Computed values

## AgNiSr3 (space group No. 12)
HSE06 hybrid DFT results
density of electronic states g(E) within roughly 0.2 eV on either side of the Fermi level: 0.631 states/eV per atom

## Sc5SiS5 (space group No. 12), (1 0 0) face, 5.5 Å film
BEEF-vdW results
work function φ: 4.2 eV

## zinc polonide (space group No. 216), (1 1 0) face, 6.7 Å film
r2SCAN+D3(BJ)-ATM+SOC results
E_vac − E_CBM: 3.5 eV

## HfGeSi2O8 (space group Immm), neutral O vacancy (next to 1 Ge, 1 Hf and 1 Si), 36-atom cell, from the pure elements
MACE-MPA-0 (machine-learned potential) results
formation energy: 4.8 eV

## VTi3, (110)-oriented film, about 11 Å thick, with Ta for the outermost Ti
DFT (PBEsol) results
theoretical VBM–CBM gap: 0.0 eV

## AlZnY2 (space group No. 225), (1 1 0) face, 5.0 Å film
mBEEF results
remark: doubtful: it includes the strain energy of another functional's geometry
surface formation energy: 1.1 J m-2

## AlGaSSe2 (space group No. 9), neutral v_Al, 30-atom cell, from the pure elements
DFT (PBEsol) results
formation energy: 4.2 eV

## Ag2GaBO4 (space group I-4)
DFT (PBEsol) results
stiffness matrix element C33: 165.9 GPa
stiffness matrix element C44: 18.45 GPa
isotropic Poisson ratio (VRH): 0.424
polycrystalline longitudinal sound velocity: 5.253 km/s
transverse sound velocity vt of the polycrystalline aggregate: 1.905 km/s
Debye temperature from elastic wave velocities: 288.5 K